{"formula": "hexagonal SrAuBi", "sg": "No. 187", "xc": "r²SCAN", "density of states within about 0.2 eV of the Fermi level [states/eV per atom]": 0.220, "mean Fermi velocity [10⁵ m/s]": 3.950}
{"formula": "orthorhombic Mn3Ni2", "sg": "No. 71", "xc": "GGA-PBEsol", "density of states within about 0.2 eV of the Fermi level [states/eV per atom]": 1.444, "spin polarisation near the Fermi level [%]": 13.68, "shear modulus (Hill average) [GPa]": 94.74, "Young's modulus (Hill average) [GPa]": 252.9, "largest spin moment on one atom [μB]": 0.421, "Poisson's ratio (Hill average)": 0.335}
{"formula": "orthorhombic Ba2Zn", "sg": "No. 38", "case": "fixed Ba2Au cell", "xc": "HISS", "density of states within about 0.2 eV of the Fermi level [states/eV per atom]": 0.850, "mean Fermi velocity [10⁵ m/s]": 2.692}
{"formula": "hexagonal Y3RuAl3Sn2", "sg": "No. 189", "xc": "r2SCAN+rVV10", "density of states within about 0.2 eV of the Fermi level [states/eV per atom]": 0.294}
{"formula": "Sb3Al2N5", "sg": "I-4m2", "case": "on the lattice of In3Al2N5", "xc": "LDA", "density of states within about 0.2 eV of the Fermi level [states/eV per atom]": 0.345}
{"formula": "rhombohedral SnGe5C2", "sg": "No. 160", "case": "ε_biax = +1.5% in the (0001) plane, all other strains zero", "xc": "GGA-PBEsol", "density of states within about 0.2 eV of the Fermi level [states/eV per atom]": 0.102, "energy relative to the unstrained cell [meV/atom]": 4.602, "mean in-plane stress, positive in tension [GPa]": 2.535}
{"formula": "tetragonal LaTi2Zn", "sg": "No. 99", "xc": "r²SCAN", "density of states within about 0.2 eV of the Fermi level [states/eV per atom]": 1.050, "mean Fermi velocity [10⁵ m/s]": 3.065, "Drude plasma energy (mean over directions) [eV]": 4.095, "Drude plasma energy (in the basal plane) [eV]": 4.486, "Drude plasma energy (along c) [eV]": 3.172, "resistivity times mean free path, ρλ (mean over directions) [10⁻¹⁶ Ω m²]": 10.65}
{"formula": "CrB-type HfPt", "xc": "optB88-vdW", "density of states within about 0.2 eV of the Fermi level [states/eV per atom]": 0.450, "mean Fermi velocity [10⁵ m/s]": 4.391}